DFT results

Formula  Symmetry  Case  Functional  Remark  Result
HfO2  Pca21  Sc on Hf's site next to Sr on Hf's site  HSE06 hybrid DFT  the host may rearrange around Sc_Hf–Sr_Hf(+1)  donor level (+/0) above E_v 0.74 eV; donor level (+/0) below E_c 5.35 eV
alpha-quartz silicon dioxide  P3221  nearest-neighbor Al_Si–Mg_Si pair  HSE06 hybrid DFT  the host may rearrange around Al_Si–Mg_Si(+2); the host may rearrange around Al_Si–Mg_Si(+1)  double donor level (2+/+) above E_v 0.21 eV; double donor level (2+/+) below E_c 7.57 eV